{"formula": "CuAgZr", "sg": "P-6m2", "case": "neutral V_Zr, 36-atom supercell, elemental reference states", "xc": "GAM", "remark": "doubtful: it includes the strain energy of another functional's geometry", "formation energy E_f [eV]": 2.18}
{"formula": "Sc3Y5", "sg": "P4mm", "case": "neutral V_Sc (next to 6 Sc and 6 Y), Sc-rich limit, 32-atom supercell", "xc": "PET-OMat-S (machine-learned potential)", "formation energy E_f [eV]": 1.45}
{"formula": "Ir5AuZn6", "sg": "Immm", "case": "neutral Au-on-Ir antisite (site 1 of 3), 24-atom cell, from the pure elements", "xc": "r2SCAN meta-GGA", "formation energy E_f [eV]": -0.35}
{"formula": "Ga2In2S3Te", "sg": "Pm", "case": "neutral Te_In (6-fold site), 32-atom supercell, elemental reference states", "xc": "r2SCAN meta-GGA", "formation energy E_f [eV]": 2.25}